According to transition-state theory on r2SCAN+rVV10, the reaction Ru(tmm)(CO)3 → C7H5O3Ru* + H* (by C-H scission; Ru(tmm)(CO)3 = tricarbonyl(trimethylenemethane)ruthenium) at a full inhibitor layer of butanethiol (bound by BuSH → C4H9S* + ½ H2; 6.1 per nm²) on clean (0001) facet of Co (1.47 nm² supercell, gas pressure 10 Pa) (remark: not checked against measurements; from a constrained structure, not a true saddle; the final products' energy is unknown; the inhibitors move aside, over an unknown barrier; the top may be a constrained point on the way into the layer; with estimated vibrations) has a lg(r_net / s⁻¹) per site, competing pathways excluded, T = 150 °C of -74.7, a lg(r_net / s⁻¹) per site, competing pathways excluded, T = 250 °C of -60.7 and a lg(r_net / s⁻¹) per site, competing pathways excluded, T = 350 °C of -51.1.